First-principles data

formula & system & functional & remark & mixing enthalpy ΔH$_{mix}$ with respect to BiSbSeTe$_{2}$ and ScSbSeTe$_{2}$ in the same 2D structure [meV per atom] \\
\hline
ScBiSb$_{2}$Se$_{2}$Te$_{4}$ & sheet & vdW-DF-cx & doubtful: it includes the strain energy of another functional's geometry & 14.13 \\